Simulation summary

| compound | symmetry | system | functional | volume per atom [Å³/atom] |
|---|---|---|---|---|
| ordered GaAs0.5P0.5 | #115 | superlattice period 3 + 3 | PBEsol+D3(BJ) | 21.2 |